r2SCAN on r2SCAN+rVV10 geometries predicts that a surface Cu atom (bonded to 9 Cu, and to Cl of the adsorbate; level with the adsorbate-free surface's top heavy atom; one of 3 alike) beside reacted SiHCl3 (split into Cl2HSi (on Cu) and Cl (on Cu)) on clean (111) surface of copper (coverage 1.14 per nm²) (remark: other products may be lower) has a Bader charge of Cu (ground state) of 0.13 e, a Bader charge of Cu (with the core hole, counting its charge) of 0.63 e and a range of the initial-state Cu 2p3/2 shifts over the like atoms (highest less lowest) of 0.08 eV. ωB97X-D3(BJ) gives gaseous SbCl2⁺ (singlet, cation of: antimony dichloride) a zero-point energy of 0.066 eV. DFT-r2SCAN predicts that an O atom (neighbours In at 2.01 Å (which has 5 O), In at 2.07 Å (5 O), In at 2.08 Å (6 O); 2.83 Å from the defect) at an O vacancy (charge 0; the missing O was bonded to 3 In; nearest metals In at 1.7 Å, In at 1.8 Å, In at 2.2 Å, In at 3.2 Å and Ga at 3.6 Å) in amorphous phase of In-Ga-Zn-O with 3:1:1 cation stoichiometry (remark: such values missed their lab check; a learned potential made the glass) has a quadrupole coupling C_Q of ¹⁷O of 4.51 MHz and a field-gradient asymmetry η of 0.76. HSE06 on r2SCAN geometries predicts that an O atom (bonded to 1 In and 2 Zn; 3.30 Å from the defect) at an O vacancy holding one H (charge +1; as H on metal; the missing O was bonded to 1 In, 2 Ga and 1 Zn; nearest metals Ga at 1.8 Å, Zn at 2.0 Å, Ga at 2.3 Å, In at 2.6 Å and In at 3.3 Å) in amorphous phase of In-Ga-Zn-O with 2:1:3 cation stoichiometry (remark: such values missed their lab check; a learned potential made the glass) has a quadrupole coupling C_Q of ¹⁷O of 5.67 MHz. ωB97X-D3(BJ) predicts that the transition state for gas-phase ligand exchange between WF6 and AlH(CH3)2 to give WHF5 and Al(CH3)2F (singlet path, step 1 of 2) has a Al-F distance (bond that the reaction forms) of 2.06 Å and a Al-F Mayer bond order (bond that the reaction forms) of 0.24. LAK on r2SCAN geometries predicts that an O atom (bonded to 1 In, 1 Ga and 1 Zn; to 2 In and 1 Ga without the defect; 2.46 Å from the defect) at an O vacancy holding one H (charge -1; as H on metal; the missing O was bonded to 2 In, 1 Ga and 1 Zn; nearest metals Ga at 1.8 Å, Zn at 1.9 Å, In at 2.3 Å, In at 3.5 Å and In at 3.6 Å) in a-InGaZnO4 (cooling rate 270 K/ps) (remark: such values missed their lab check; a learned potential made the glass; metals trap two of the electrons, and in HSE06 such forms are almost never as stable as charge +1; includes a lasting rearrangement of the glass) has a quadrupole coupling C_Q of ¹⁷O of 3.35 MHz. transition-state theory with Eckart tunneling on ωB97M-V//ωB97X-D3(BJ) predicts that the reaction of Rh(CH2CHCH2)3 with SiH4 to form Rh(CH2CHCH2)2(SiH3) and CH3CHCH2 in the gas phase (remark: not checked against measurements; part of the path wasn't followed, so the barrier may be higher) has a log10 of the reaction probability per collision (100 °C, high-pressure limit) of -12.1, a log10 of the reaction probability per collision (200 °C, high-pressure limit) of -10.5, a log10 of the reaction probability per collision (300 °C, high-pressure limit) of -9.4 and a log10 of the reaction probability per collision (400 °C, high-pressure limit) of -8.6. DFT-HSE06 predicts that substitutional vanadium on the Sn site in rutile tin dioxide [P42/mnm, #136] (charge +1) (remark: rough, as an atom is too loosely held to be harmonic) has an on-site force constant of V (softest direction) of 15.0 eV/Å², an on-site force constant of V (intermediate direction) of 15.3 eV/Å² and an on-site force constant of V (stiffest direction) of 25.7 eV/Å².